Calculated properties

GW (G0W0 from PBE) run on α-quartz BeF2 (P3121) finished: computed lowest direct bandgap = 12.95 eV
r2SCAN run on HfFe2 (No. 227) finished: cell volume per atom = 14 Å3/atom